Crystal; Symmetry; Case; Method; Relative energy of the ZrBeSi-type form by the RPA [meV per atom]
cubic HNZr; #216; type: ZrBeSi; the RPA on a second structure type (on r2SCAN's orbitals); 14